Simulation summary

With r2SCAN, we obtain for hydrogen interstitial (H_i) in amorphous Ga-Zn oxide with Ga:Zn = 2:1 (charge -1, hydroxyl O bonded to Ga at 1.92 Å and Zn at 2.04 and 2.43 Å, next O at 1.64 Å from H) (remark: a learned potential made the glass; this method's wavenumbers just missed their lab check) a harmonic O-H stretch wavenumber of 3154 cm-1, a O-H bond length of 0.992 Å and a Bader charge of H of 0.61 e.
Calculations on interstitial hydrogen in amorphous indium gallium zinc oxide (In:Ga:Zn = 4:1:1) (charge -1, hydroxyl O bonded to Zn at 2.04 Å and In at 2.15 and 2.18 Å, next O at 1.48 Å from H) with r2SCAN (remark: a learned potential made the glass; this method's wavenumbers just missed their lab check) yield a harmonic O-H stretch wavenumber of 2597 cm-1, a O-H bond length of 1.023 Å and a Bader charge of H of 0.64 e.
With r2SCAN, we obtain for interstitial hydrogen in amorphous indium gallium zinc oxide (In:Ga:Zn = 3:2:1) (hydroxyl form, q = +1, O bound to Ga/In at 1.93/2.23 Å, next-closest O to H 1.75 Å away) (remark: a learned potential made the glass; this method's wavenumbers just missed their lab check) a harmonic O-H stretch wavenumber of 3291 cm-1, a O-H bond length of 0.987 Å and a Bader charge of H of 0.61 e.
With r2SCAN, we obtain for hydrogen interstitial (H_i) in amorphous In-Ga oxide with In:Ga = 1:1 (charge +1, hydroxyl O bonded to Ga at 1.95 Å and In at 2.09 and 2.49 Å, next O at 2.23 Å from H) (remark: a learned potential made the glass; this method's wavenumbers just missed their lab check) a harmonic O-H stretch wavenumber of 3630 cm-1, a O-H bond length of 0.971 Å and a Bader charge of H of 0.62 e.
Calculations on hydrogen interstitial (H_i) in amorphous In-Zn oxide with In:Zn = 2:1 (q = -1, H attached to an O that binds In at 2.07 Å and 2.09 Å, with the second-nearest O 1.57 Å from H) with r2SCAN (remark: a learned potential made the glass; this method's wavenumbers just missed their lab check) yield a harmonic O-H stretch wavenumber of 2920 cm-1, a O-H bond length of 1.002 Å and a Bader charge of H of 0.61 e.
Calculations on hydrogen interstitial (H_i) in amorphous Ga-Zn oxide with Ga:Zn = 5:1 (q = -1, H attached to an O that binds Ga at 1.96 Å and 1.97 Å, with the second-nearest O 2.02 Å from H) with r2SCAN (remark: a learned potential made the glass; this method's wavenumbers just missed their lab check) yield a harmonic O-H stretch wavenumber of 3546 cm-1, a O-H bond length of 0.975 Å and a Bader charge of H of 0.60 e.
With r2SCAN, we obtain for interstitial H in amorphous InGaZnO4 (cooled at 3 K/ps) (charge -1, as a hydroxyl whose O is bonded to Zn at 2.07 Å, In at 2.22 Å, In at 2.29 Å, with the next O 2.13 Å from H) (remark: a learned potential made the glass; this method's wavenumbers just missed their lab check) a harmonic O-H stretch wavenumber of 3582 cm-1, a O-H bond length of 0.975 Å and a Bader charge of H of 0.57 e.
Calculations on interstitial hydrogen in amorphous indium gallium zinc oxide (In:Ga:Zn = 2:3:1) (charge state q = +1, hydroxyl with r(O–Ga) = 1.91, 1.98 Å, r(O–In) = 2.50 Å and r(H···O) = 1.9 Å to the next O) with r2SCAN (remark: a learned potential made the glass; this method's wavenumbers just missed their lab check) yield a harmonic O-H stretch wavenumber of 3395 cm-1, a O-H bond length of 0.983 Å and a Bader charge of H of 0.64 e.
Calculations on interstitial hydrogen in amorphous indium gallium zinc oxide (In:Ga:Zn = 4:2:3) (charge -1, hydroxyl O bonded to Zn at 1.99 Å and In at 2.24 and 2.44 Å, next O at 2.35 Å from H) with r2SCAN (remark: a learned potential made the glass; this method's wavenumbers just missed their lab check) yield a harmonic O-H stretch wavenumber of 3611 cm-1, a O-H bond length of 0.973 Å and a Bader charge of H of 0.57 e.
With r2SCAN, we obtain for interstitial hydrogen in amorphous indium gallium zinc oxide (In:Ga:Zn = 3:1:2) (hydroxyl form, q = +1, O bound to Ga/Zn at 1.91/1.92 Å, next-closest O to H 1.84 Å away) (remark: a learned potential made the glass; this method's wavenumbers just missed their lab check) a harmonic O-H stretch wavenumber of 3306 cm-1, a O-H bond length of 0.988 Å and a Bader charge of H of 0.61 e.
Calculations on interstitial hydrogen in amorphous indium gallium zinc oxide (In:Ga:Zn = 5:1:6) (charge -1, as a hydroxyl whose O is bonded to Ga at 1.84 Å, with the next O 1.58 Å from H) with r2SCAN (remark: a learned potential made the glass; this method's wavenumbers just missed their lab check) yield a harmonic O-H stretch wavenumber of 2785 cm-1, a O-H bond length of 1.010 Å and a Bader charge of H of 0.62 e.
Calculations on hydrogen interstitial (H_i) in amorphous In-Ga oxide with In:Ga = 3:1 (hydroxyl form, q = -1, O bound to Ga/In at 1.95/2.16 Å, next-closest O to H 1.54 Å away) with r2SCAN (remark: a learned potential made the glass; this method's wavenumbers just missed their lab check) yield a harmonic O-H stretch wavenumber of 2714 cm-1, a O-H bond length of 1.015 Å and a Bader charge of H of 0.61 e.
Calculations on interstitial hydrogen in amorphous indium gallium zinc oxide (In:Ga:Zn = 2:1:1) (charge state q = +1, hydroxyl with r(O–Zn) = 1.97, 2.02 Å, r(O–In) = 2.24 Å and r(H···O) = 1.6 Å to the next O) with r2SCAN (remark: a learned potential made the glass; this method's wavenumbers just missed their lab check) yield a harmonic O-H stretch wavenumber of 2882 cm-1, a O-H bond length of 1.006 Å and a Bader charge of H of 0.61 e.
Calculations on hydrogen interstitial (H_i) in amorphous In-Zn oxide with In:Zn = 5:1 (q = +1, H attached to an O that binds In at 2.12 Å and 2.21 Å, with the second-nearest O 1.79 Å from H) with r2SCAN (remark: a learned potential made the glass; this method's wavenumbers just missed their lab check) yield a harmonic O-H stretch wavenumber of 3190 cm-1, a O-H bond length of 0.993 Å and a Bader charge of H of 0.62 e.
With r2SCAN, we obtain for hydrogen interstitial (H_i) in amorphous In-Zn oxide with In:Zn = 1:5 (charge +1, hydroxyl O bonded to Zn at 1.97, 2.09 and 2.22 Å, next O at 1.67 Å from H) (remark: a learned potential made the glass; this method's wavenumbers just missed their lab check) a harmonic O-H stretch wavenumber of 3135 cm-1, a O-H bond length of 0.993 Å and a Bader charge of H of 0.60 e.
With r2SCAN, we obtain for hydrogen interstitial (H_i) in amorphous In-Ga oxide with In:Ga = 1:5 (charge +1, hydroxyl O bonded to Ga at 2.10 Å and In at 2.13 and 2.33 Å, next O at 1.73 Å from H) (remark: a learned potential made the glass; this method's wavenumbers just missed their lab check) a harmonic O-H stretch wavenumber of 3384 cm-1, a O-H bond length of 0.980 Å and a Bader charge of H of 0.59 e.
Calculations on hydrogen interstitial (H_i) in amorphous Ga-Zn oxide with Ga:Zn = 1:1 (charge -1, hydroxyl O bonded to Ga at 1.91 Å and Zn at 2.03 and 2.12 Å, next O at 1.59 Å from H) with r2SCAN (remark: a learned potential made the glass; this method's wavenumbers just missed their lab check) yield a harmonic O-H stretch wavenumber of 2562 cm-1, a O-H bond length of 1.027 Å and a Bader charge of H of 0.64 e.
With r2SCAN, we obtain for interstitial hydrogen in amorphous indium tin zinc oxide (In:Sn:Zn = 3:1:2) (charge +1, hydroxyl O bonded to Sn at 2.10 Å and In at 2.26 and 2.60 Å, next O at 2.22 Å from H) (remark: a learned potential made the glass; this method's wavenumbers just missed their lab check) a harmonic O-H stretch wavenumber of 3581 cm-1, a O-H bond length of 0.976 Å and a Bader charge of H of 0.60 e.
With r2SCAN, we obtain for interstitial hydrogen in amorphous indium gallium zinc oxide (In:Ga:Zn = 2:1:2) (q = -1, H attached to an O that binds In at 2.12 Å and 2.17 Å, with the second-nearest O 2.47 Å from H) (remark: a learned potential made the glass; this method's wavenumbers just missed their lab check) a harmonic O-H stretch wavenumber of 3682 cm-1, a O-H bond length of 0.970 Å and a Bader charge of H of 0.58 e.
With r2SCAN, we obtain for interstitial hydrogen in amorphous indium gallium tin oxide (In:Ga:Sn = 4:1:1) (charge -1, hydroxyl O bonded to In at 2.16, 2.18 and 2.22 Å, next O at 2.09 Å from H) (remark: a learned potential made the glass; this method's wavenumbers just missed their lab check) a harmonic O-H stretch wavenumber of 3625 cm-1, a O-H bond length of 0.971 Å and a Bader charge of H of 0.58 e.
Calculations on hydrogen interstitial (H_i) in amorphous In-Zn oxide with In:Zn = 1:1 (charge +1, hydroxyl O bonded to In at 2.09, 2.31 and 2.39 Å, next O at 1.52 Å from H) with r2SCAN (remark: a learned potential made the glass; this method's wavenumbers just missed their lab check) yield a harmonic O-H stretch wavenumber of 2731 cm-1, a O-H bond length of 1.013 Å and a Bader charge of H of 0.63 e.
Calculations on hydrogen interstitial (H_i) in amorphous In-Ga oxide with In:Ga = 2:1 (q = +1, H attached to an O that binds In at 2.19 Å and 2.26 Å, with the second-nearest O 2.07 Å from H) with r2SCAN (remark: a learned potential made the glass; this method's wavenumbers just missed their lab check) yield a harmonic O-H stretch wavenumber of 3454 cm-1, a O-H bond length of 0.982 Å and a Bader charge of H of 0.61 e.
With r2SCAN, we obtain for interstitial hydrogen in amorphous indium gallium zinc oxide (In:Ga:Zn = 2:2:1) (charge +1, hydroxyl O bonded to In at 2.32, 2.34 and 2.35 Å, next O at 1.8 Å from H) (remark: a learned potential made the glass; this method's wavenumbers just missed their lab check) a harmonic O-H stretch wavenumber of 3253 cm-1, a O-H bond length of 0.990 Å and a Bader charge of H of 0.61 e.
With r2SCAN, we obtain for interstitial hydrogen in amorphous indium gallium zinc oxide (In:Ga:Zn = 5:1:3) (q = -1, H attached to an O that binds In at 2.10 Å and 2.23 Å, with the second-nearest O 2.39 Å from H) (remark: a learned potential made the glass; this method's wavenumbers just missed their lab check) a harmonic O-H stretch wavenumber of 3673 cm-1, a O-H bond length of 0.969 Å and a Bader charge of H of 0.55 e.